1. MgCu3Zn3 in #176: r2SCAN avg. Bader vol. (Mg) 5.4 Å³, avg. Bader vol. (Cu) 15.4 Å³, avg. Bader vol. (Zn) 13.9 Å³
2. Dy5Pd2In4 in #55: r2SCAN n(Dy 5d) per atom summed over filled states 2.1, normalized first moment of the occupied Dy 5d projected density of states about EF -2.22 eV, n(Pd 4d) per atom summed over filled states 9.2, normalized first moment of the occupied Pd 4d projected density of states about EF -3.70 eV, n(In 5s) per atom summed over filled states 1.1, normalized first moment of the occupied In 5s projected density of states about EF -5.80 eV
3. Sn2MoO6 in #136: r2SCAN+U shifted to the HSE06 gap n⊥c (λ = 589 nm) 2.20, index of refraction for c-polarized light (589 nm) 2.29
4. BaPd6Ga12 in #166: r2SCAN volume-normalized absorption cross section of a small nanosphere in water (400–700 nm) 12 μm²/μm³, volume-normalized absorption cross section of a small nanosphere in water (700–1350 nm) 3.7 μm²/μm³
5. Ag7SbTe6 in #146: r2SCAN+rVV10 D(EF) 0.52 per eV per atom
6. Mg5CuAg2 in #55: r2SCAN minimum Mg–Cu interatomic distance 2.67 Å, minimum Mg–Ag interatomic distance 2.83 Å
7. In5Cl9 in #167: HSE06 calculated bandgap 3.68 eV
8. NaLaScNbO6 in C2/m: HSE06 calculated smallest direct gap 4.72 eV, calculated Eg^SOC 4.67 eV